crystal; symmetry; method; result
H4Rb2Zn; No. 62; DFT-r2SCAN; "Rb a-axis RMS displacement at 298 K 0.160 Å; root-mean-square displacement of rubidium atoms along b at 298 K 0.156 Å; u_rms of Rb along c at 298 K 0.157 Å; Zn a-axis RMS displacement at 298 K 0.139 Å; root-mean-square displacement of zinc atoms along b at 298 K 0.134 Å; u_rms of Zn along c at 298 K 0.133 Å"
CdMg2S3; No. 43; DFT-r2SCAN; "S a-axis RMS displacement at 298 K 0.112 Å; root-mean-square displacement of sulfur atoms along b at 298 K 0.108 Å; u_rms of S along c at 298 K 0.109 Å"
LiAgMnI4; I-4; r2SCAN+U+rVV10; "u_rms of Li along c at 298 K 0.202 Å; Li RMS displacement ⊥ c at 298 K 0.211 Å; u_rms of Ag along c at 298 K 0.227 Å; Ag RMS displacement ⊥ c at 298 K 0.227 Å; u_rms of Mn along c at 298 K 0.176 Å; Mn RMS displacement ⊥ c at 298 K 0.188 Å"
MnO6Sc2V; No. 1; r2SCAN+U; "V a-axis RMS displacement at 298 K 0.064 Å; root-mean-square displacement of vanadium atoms along b at 298 K 0.062 Å; u_rms of V along c at 298 K 0.064 Å; O a-axis RMS displacement at 298 K 0.073 Å; root-mean-square displacement of oxygen atoms along b at 298 K 0.075 Å; u_rms of O along c at 298 K 0.078 Å"
Bi6CaO20P4; No. 2; DFT-r2SCAN; "P a-axis RMS displacement at 298 K 0.072 Å; root-mean-square displacement of phosphorus atoms along b at 298 K 0.076 Å; u_rms of P along c at 298 K 0.079 Å; O a-axis RMS displacement at 298 K 0.100 Å; root-mean-square displacement of oxygen atoms along b at 298 K 0.103 Å; u_rms of O along c at 298 K 0.102 Å"
BaO5Sm2Zn; No. 62; DFT-r2SCAN; "Zn a-axis RMS displacement at 298 K 0.079 Å; root-mean-square displacement of zinc atoms along b at 298 K 0.079 Å; u_rms of Zn along c at 298 K 0.067 Å; O a-axis RMS displacement at 298 K 0.088 Å; root-mean-square displacement of oxygen atoms along b at 298 K 0.094 Å; u_rms of O along c at 298 K 0.092 Å"
AsInTeZn; No. 160; r2SCAN+rVV10; "u_rms of Te along c at 298 K 0.104 Å; Te RMS displacement ⊥ c at 298 K 0.107 Å"
CeK2Na2O4; No. 12; DFT-r2SCAN; "K a-axis RMS displacement at 298 K 0.109 Å; root-mean-square displacement of potassium atoms along b at 298 K 0.119 Å; u_rms of K along c at 298 K 0.126 Å; Na a-axis RMS displacement at 298 K 0.127 Å; root-mean-square displacement of sodium atoms along b at 298 K 0.102 Å; u_rms of Na along c at 298 K 0.111 Å"
AgBi2ClSe3; No. 11; r2SCAN+rVV10; "Ag a-axis RMS displacement at 298 K 0.161 Å; root-mean-square displacement of silver atoms along b at 298 K 0.152 Å; u_rms of Ag along c at 298 K 0.161 Å; Bi a-axis RMS displacement at 298 K 0.128 Å; root-mean-square displacement of bismuth atoms along b at 298 K 0.111 Å; u_rms of Bi along c at 298 K 0.122 Å"
Sc3AsTe3; P21/m; r2SCAN+rVV10; "Sc a-axis RMS displacement at 298 K 0.095 Å; root-mean-square displacement of scandium atoms along b at 298 K 0.091 Å; u_rms of Sc along c at 298 K 0.095 Å; As a-axis RMS displacement at 298 K 0.081 Å; root-mean-square displacement of arsenic atoms along b at 298 K 0.077 Å; u_rms of As along c at 298 K 0.082 Å"
La2O6W; No. 31; DFT-r2SCAN; "O a-axis RMS displacement at 298 K 0.099 Å; root-mean-square displacement of oxygen atoms along b at 298 K 0.100 Å; u_rms of O along c at 298 K 0.103 Å"
CsGdMnSe3; No. 63; r2SCAN+rVV10; "Mn a-axis RMS displacement at 298 K 0.106 Å; root-mean-square displacement of manganese atoms along b at 298 K 0.134 Å; u_rms of Mn along c at 298 K 0.102 Å; Se a-axis RMS displacement at 298 K 0.104 Å; root-mean-square displacement of selenium atoms along b at 298 K 0.118 Å; u_rms of Se along c at 298 K 0.106 Å"